optPBE-vdW gives RbCrSe2 (R-3m) (spins up-up-down-down) a largest atomic spin magnetic moment of 2.939 μ_B and an E − E(FM start) of 51.57 meV per Cr atom.
HSE06 predicts that CsCrTe2 (R3m) (at 1.5 GPa) has a largest atomic spin magnetic moment of 3.321 μ_B.
HSE06+D3(BJ) gives Ti4S5Se2Te (P3m1) (on the lattice of Mo4S5Se2Te) a largest atomic spin magnetic moment of 0.541 μ_B.
Hartree-Fock gives LuCoGaO4 (Cm) a largest atomic spin magnetic moment of 2.797 μ_B.
HLE16 predicts that Na2CaMnP2O8 (P-3m1) has a largest atomic spin magnetic moment of 4.690 μ_B.
r2SCAN gives CdMnSe2 (Cm) (-1.6% biaxial strain in the (001) plane) a largest atomic spin magnetic moment of 4.370 μ_B, an energy relative to the unstrained structure of 3.666 meV/atom and an average in-plane stress (σxx + σyy)/2 (tensile > 0) of -1.357 GPa.
LDA gives PbCuPt2O6 (Cmmm) a largest atomic spin magnetic moment of 0.000 μ_B.
HISS predicts that MoAgCl6 (R-3) (+2% uniaxial strain along [1-100]) has a largest atomic spin magnetic moment of 0.805 μ_B.